According to r2SCAN+rVV10, a freestanding (011)-oriented Hf0.5Zr0.5O2 thin film 7 cation layers thick, cut from the ferroelectric orthorhombic Pca2_1 phase (adsorbate-free, polar along c, Hf and Zr ordered in alternate layers) (remark: not checked against measurements; includes the effect of the field from its faces' net charge; it may have no barrier to the lower form; only metastable) has an excess stress per surface in the direction of the 5.25 Å cell edge (positive values tensile) of -1.20 N/m, a surface excess stress per side of the slab, at right angles to the 5.25 Å cell axis (negative if compressive) of 2.74 N/m and an absolute excess shear stress per surface along the 5.25 Å lattice vector of 1.65 N/m.